RPA+ on r2SCAN's orbitals run on diamond-cubic C, H hopping between interstitial positions, q=+1 finished: three-dimensional diffusion barrier = 0.17 eV
RPA+ on r2SCAN's orbitals run on rutile GeO2, N hopping between interstitial positions, q=-1 (remark: this method missed its lab check) finished: three-dimensional diffusion barrier = 2.04 eV
r2SCAN+rVV10 on a learned potential's paths run on Ca4Bi2O (#139), Ca vacancy (V_Ca) diffusion, ion charge: 2, path: the easiest finished: migration barrier = 0.96 eV
r2SCAN run on ZnTe, Li hopping between interstitial positions, q=+1 finished: three-dimensional migration energy = 0.35 eV
r2SCAN run on Au, vacancy-mediated vanadium diffusion on the Au sublattice finished: three-dimensional migration energy = 0.91 eV, highest transition state energy for dopant hopping = 0.91 eV, diffusion activation energy Q = 1.31 eV, formation energy ΔEf per vacancy = 0.46 eV, solute-vacancy binding energy (positive when binding is favorable) = 0.06 eV
HSE06 run on AlAs, Au hopping between interstitial positions, q=+1 finished: three-dimensional diffusion barrier = 0.18 eV
r2SCAN run on rutile TiO2 (#136), Ca hopping between interstitial positions, q=+2 (remark: The test that the top is a first-order saddle didn't settle) finished: migration barrier along [0 0 1] = 1.29 eV, upper limit of the migration energy for three-dimensional diffusion = 1.59 eV
HSE06 run on β-Si3N4 (#176), Cr hopping between interstitial positions, q=+2, unpaired electrons: 4 finished: migration barrier along [0 0 1] = 0.36 eV